Calculated properties

Compound, System, Method, Remark, Result
pristine (101) facet of anatase TiO2, "C atom (bonded to 3 H and C) of intact adsorbed EtOH, adsorbed at an areal density of 0.86/nm²", r2SCAN on r2SCAN+rVV10 geometries, -, "Bader charge on C in the ground state 0.08 e; Bader atomic charge q(C) in the core-hole final state, hole charge counted -1.10 e; extra electrons in the adsorbate's Bader volumes with the core hole relative to the ground state (overestimate of charge transfer) 0.08"
"SiO2(101) (α-cristobalite, 4.9 F nm⁻²)", "C atom (bonded to H, O and 2 C) of intact adsorbed AlMe2(OiPr), adsorbed at an areal density of 0.61/nm²", r2SCAN on r2SCAN+rVV10 geometries, -, "Bader charge on C in the ground state 0.41 e; Bader atomic charge q(C) in the core-hole final state, hole charge counted -0.62 e; extra electrons in the adsorbate's Bader volumes with the core hole relative to the ground state (overestimate of charge transfer) 0.10"
bare (110)-oriented molybdenum surface, "C atom (bonded to 3 H and Hf, and to 3 Mo of the surface) of intact adsorbed Hf(MeCp)2Me(OMe), adsorbed at an areal density of 0.65/nm²", r2SCAN on r2SCAN+rVV10 geometries, "partly dissociated, with a bond stretched by over 18%; at best metastable, as a reacted form is lower", "Bader charge on C in the ground state -0.61 e; Bader atomic charge q(C) in the core-hole final state, hole charge counted -1.22 e; extra electrons in the adsorbate's Bader volumes with the core hole relative to the ground state (overestimate of charge transfer) 0.74"
additional C atom in a-Ru37Ta37N26, "in one cell, at the most stable site, with nearby atoms Ru 2.05, Ru 2.12, Ta 2.13, Ru 2.16, Ta 2.29, Ta 2.29 Å away", r²SCAN, a learned potential made the glass, C net atomic charge (Bader partitioning) -1.38 e; C partial volume (approx.) 6.8 Å3; maximum atomic displacement in the host (occurring for Ta) 0.41 angstrom
amorphous InGaZnO4 surface at a coverage of 6.9 OH per nm², "C atom (in C6H16HfN2; bonded to 3 H and N; one of 2 alike) of the adsorbed product of the step O-H* + O-Hf(NEtMe)3* → (O)2Hf(NEtMe)2* + HNEtMe (earlier: Hf(NEtMe)4 binds at O-H and loses NEtMe as HNEtMe), adsorbed at an areal density of 0.86/nm²", r2SCAN on r2SCAN+rVV10 geometries, "one small patch, and a learned potential made the glass; the surface is metastable, as it has a lower form; the product may have lower forms", "Bader charge on C in the ground state 0.47 e; Bader atomic charge q(C) in the core-hole final state, hole charge counted -0.73 e; extra electrons in the adsorbate's Bader volumes with the core hole relative to the ground state (overestimate of charge transfer) 0.17; range of initial-state C 1s core-level shifts among like atoms (max − min) 0.30 eV"
"Al2O3 (amorphous, bare surface)", "C atom (bonded to 3 H and N; one of 2 alike) of intact adsorbed SiMe3(NMe2), adsorbed at an areal density of 0.90/nm²", r2SCAN on r2SCAN+rVV10 geometries, "one small patch, and a learned potential made the glass; at best metastable, as a reacted form is lower", "Bader charge on C in the ground state 0.32 e; Bader atomic charge q(C) in the core-hole final state, hole charge counted -0.80 e; extra electrons in the adsorbate's Bader volumes with the core hole relative to the ground state (overestimate of charge transfer) 0.09; range of initial-state C 1s core-level shifts among like atoms (max − min) 0.12 eV"
bare Cu(111), "C atom (bonded to 3 H and C; one of 12 alike) of intact adsorbed Hf(OtBu)4, coverage 0.67 per nm²", r2SCAN on r2SCAN+rVV10 geometries, -, Bader charge on C in the ground state -0.02 e; range of initial-state C 1s core-level shifts among like atoms (max − min) 0.24 eV
amorphous HfO2 with 6.7 F atoms/nm², "C atom (bonded to 2 H, C and Al; C-C 1.54 Å, C-Al 2.01 Å) of intact adsorbed AlEt3, adsorbed at an areal density of 0.84/nm²", r2SCAN on r2SCAN+rVV10 geometries, "one small patch, and a learned potential made the glass; the surface is metastable, as it has a lower form", "Bader charge on C in the ground state -0.67 e; Bader atomic charge q(C) in the core-hole final state, hole charge counted -1.31 e; extra electrons in the adsorbate's Bader volumes with the core hole relative to the ground state (overestimate of charge transfer) 0.14"
an extra C atom in amorphous TaC, "in one cell, at the highest saddle of the easiest endless path, with nearby atoms Ta 2.03, Ta 2.04, Ta 2.05, C 2.06, Ta 2.15 Å away", r²SCAN, a learned potential made the glass, C net atomic charge (Bader partitioning) -1.40 e; C partial volume (approx.) 8.4 Å3; maximum atomic displacement in the host (occurring for Ta) 0.36 angstrom
"Ge(100)-2×1 surface saturated with H–Ge–Ge–SH dimers, all oriented the same way within a row", "C atom (in C6H18HfN3; bonded to 3 H and N; one of 6 alike) of the adsorbed product of the step S-H* + Hf(NMe2)4 → S-Hf(NMe2)3* + HNMe2, adsorbed at an areal density of 0.78/nm²", r2SCAN on r2SCAN+rVV10 geometries, the product may have lower forms, "Bader charge on C in the ground state 0.40 e; Bader atomic charge q(C) in the core-hole final state, hole charge counted -0.73 e; extra electrons in the adsorbate's Bader volumes with the core hole relative to the ground state (overestimate of charge transfer) 0.13; range of initial-state C 1s core-level shifts among like atoms (max − min) 0.22 eV"
bare (110)-oriented tantalum surface, "C atom (bonded to H and 2 O, and to Ta of the surface) of intact adsorbed HCOOH, adsorbed at an areal density of 0.81/nm²", r2SCAN on r2SCAN+rVV10 geometries, -, "Bader charge on C in the ground state 0.51 e; Bader atomic charge q(C) in the core-hole final state, hole charge counted -0.23 e; extra electrons in the adsorbate's Bader volumes with the core hole relative to the ground state (overestimate of charge transfer) 0.71"
4H-SiC, "complex of a Si antisite on the C site and vanadium incorporated on the Si sublattice, 4H phase, q = +3, C lattice site with 4 C–Si distances of 1.88–1.90 Å", r²SCAN, -, Bader atomic charge at a single C site (distance to defect centre: 3.5 Å) -2.66 e; q_Bader(C) averaged over 2 atoms 3.7 Å from the defect center -2.70 e; Bader atomic charge at a single C site (distance to defect centre: 3.8 Å) -2.70 e
"Si(100)-2×1 surface saturated with H–Si–Si–OH dimers, all oriented the same way within a row", "C atom (in a molecule with no bond to the surface; bonded to H and 2 C; one of 4 alike) of intact adsorbed benzotriazole, adsorbed at an areal density of 0.85/nm²", r2SCAN on r2SCAN+rVV10 geometries, "the surface is metastable, as it has a lower form", "Bader charge on C in the ground state -0.02 e; Bader atomic charge q(C) in the core-hole final state, hole charge counted -1.21 e; extra electrons in the adsorbate's Bader volumes with the core hole relative to the ground state (overestimate of charge transfer) 0.07; range of initial-state C 1s core-level shifts among like atoms (max − min) 0.22 eV"
AlN(0001) with 0.75 F per top-layer Al atom, "C atom (bonded to H and 2 C; C-C 1.41 Å; one of 4 alike) of intact adsorbed aniline, adsorbed at an areal density of 1.00/nm²", r2SCAN on r2SCAN+rVV10 geometries, the slab has an unscreened polarization field; a bond of the surface opens, "Bader charge on C in the ground state -0.31 e; Bader atomic charge q(C) in the core-hole final state, hole charge counted -1.38 e; extra electrons in the adsorbate's Bader volumes with the core hole relative to the ground state (overestimate of charge transfer) 0.19"
"non-crystalline Si2N2O with 1.7 NH2, 3.4 OH and 3.4 NH terminations per nm²", "C atom (bonded to 3 H and In; one of 3 alike) of intact adsorbed InMe3, adsorbed at an areal density of 0.85/nm²", r2SCAN on r2SCAN+rVV10 geometries, "one small patch, and a learned potential made the glass; the surface is metastable, as it has a lower form", "Bader charge on C in the ground state -0.45 e; Bader atomic charge q(C) in the core-hole final state, hole charge counted -1.22 e; extra electrons in the adsorbate's Bader volumes with the core hole relative to the ground state (overestimate of charge transfer) 0.09; range of initial-state C 1s core-level shifts among like atoms (max − min) 0.07 eV"
Cl-terminated Si0.5Ge0.5(100)-(2×1) (one Cl per dimer atom), "C atom (in C2H6Ga; bonded to 3 H and Ga; one of 2 alike) of reacted GaMe3 (split into C2H6ClGa (with Cl from the slab, on Cl) and CH3 (on Ge)), adsorbed at an areal density of 0.82/nm²", r2SCAN on r2SCAN+rVV10 geometries, one random arrangement of the alloy; other products may be lower, "Bader charge on C in the ground state -0.39 e; Bader atomic charge q(C) in the core-hole final state, hole charge counted -1.21 e; extra electrons in the adsorbate's Bader volumes with the core hole relative to the ground state (overestimate of charge transfer) 0.18; range of initial-state C 1s core-level shifts among like atoms (max − min) 0.05 eV"
"bare, distorted (100) surface of cubic TaN", "C atom (bonded to 2 H, C and Zn, and to Ta of the surface; one of 2 alike) of intact adsorbed ZnEt2, adsorbed at an areal density of 0.65/nm²", r2SCAN on r2SCAN+rVV10 geometries, "the thin slab distorts; the surface is metastable, as it has a lower form", "Bader charge on C in the ground state -0.36 e; Bader atomic charge q(C) in the core-hole final state, hole charge counted -1.16 e; extra electrons in the adsorbate's Bader volumes with the core hole relative to the ground state (overestimate of charge transfer) 0.44"
pristine NiSi(010) in the Pnma setting with b as the smallest lattice parameter, "C atom (bonded to 2 H, N and C; C-N 1.49 Å, C-C 1.52 Å; one of 2 alike) of intact adsorbed SiH2(NEt2)2, adsorbed at an areal density of 0.44/nm²", r2SCAN on r2SCAN+rVV10 geometries, "the thin slab distorts; the surface is metastable, as it has a lower form", "Bader charge on C in the ground state 0.27 e; Bader atomic charge q(C) in the core-hole final state, hole charge counted -0.77 e; extra electrons in the adsorbate's Bader volumes with the core hole relative to the ground state (overestimate of charge transfer) 0.44; range of initial-state C 1s core-level shifts among like atoms (max − min) 0.12 eV"
wurtzite ZnO(10-10) hydroxylated to 3.0 terminal and 3.0 bridging OH plus 3.0 adsorbed H2O per nm², "C atom (in C2H3O2; bonded to 3 H and C) of reacted acetic acid (split into C2H3O2 (on Zn) and H (on O)), adsorbed at an areal density of 0.75/nm²", r2SCAN on r2SCAN+rVV10 geometries, other products may be lower, "Bader charge on C in the ground state 0.00 e; Bader atomic charge q(C) in the core-hole final state, hole charge counted -1.10 e; extra electrons in the adsorbate's Bader volumes with the core hole relative to the ground state (overestimate of charge transfer) 0.13"
clean MgO(100), "C atom (in C2H6Al; bonded to 3 H and Al; one of 2 alike) of the adsorbed product of the step AlMe3 → AlMe2* + Me*, adsorbed at an areal density of 0.71/nm²", r2SCAN on r2SCAN+rVV10 geometries, the product may have lower forms, "Bader charge on C in the ground state -0.80 e; Bader atomic charge q(C) in the core-hole final state, hole charge counted -1.40 e; extra electrons in the adsorbate's Bader volumes with the core hole relative to the ground state (overestimate of charge transfer) 0.13; range of initial-state C 1s core-level shifts among like atoms (max − min) 0.20 eV"
β-Si3N4 (0001) with surface densities of 6.0 nm⁻² for NH2 and 6.0 nm⁻² for NH, "C atom (in C4H10O2Sb; bonded to 3 H and C; one of 2 alike) of the adsorbed product of the step N-H* + Sb(OEt)3 → N-Sb(OEt)2* + EtOH, adsorbed at an areal density of 0.67/nm²", r2SCAN on r2SCAN+rVV10 geometries, "the product may have lower forms; less sure, as electrons probably drifted into a level that the hole pulls down", "Bader atomic charge q(C) in the core-hole final state, hole charge counted -1.11 e; extra electrons in the adsorbate's Bader volumes with the core hole relative to the ground state (overestimate of charge transfer) 0.08"
bare (110)-oriented tungsten surface, "C atom (bonded to O and Ru, and to 2 W of the surface) of intact adsorbed RuCpEt(CO)2, adsorbed at an areal density of 0.88/nm²", r2SCAN on r2SCAN+rVV10 geometries, -, "Bader charge on C in the ground state 0.09 e; Bader atomic charge q(C) in the core-hole final state, hole charge counted -0.54 e; extra electrons in the adsorbate's Bader volumes with the core hole relative to the ground state (overestimate of charge transfer) 1.05"
"hydroxylated β-Ga2O3(010), with 5.8 terminal OH and 5.8 bridging OH per nm²", "C atom (in C9H17N2Zr; bonded to 3 H and N; one of 4 alike) of the adsorbed product of the step O-H* + ZrCp(NMe2)3 → O-Zr(C5H5)(NMe2)2* + HNMe2, coverage 0.73 per nm²", r2SCAN on r2SCAN+rVV10 geometries, the product may have lower forms, "Bader charge on C in the ground state 0.37 e; Bader atomic charge q(C) in the core-hole final state, hole charge counted -0.77 e; extra electrons in the adsorbate's Bader volumes with the core hole relative to the ground state (overestimate of charge transfer) 0.11; range of initial-state C 1s core-level shifts among like atoms (max − min) 0.25 eV"
bare (111)-oriented platinum surface, "C atom (in C2H5Al; bonded to 2 H, C and Al) of reacted AlEt3 (split into C2H5Al (on Pt) and 2 × C2H5 (on Pt)), adsorbed at an areal density of 0.94/nm²", r2SCAN on r2SCAN+rVV10 geometries, other products may be lower, "Bader charge on C in the ground state -0.70 e; Bader atomic charge q(C) in the core-hole final state, hole charge counted -1.32 e; extra electrons in the adsorbate's Bader volumes with the core hole relative to the ground state (overestimate of charge transfer) 0.60"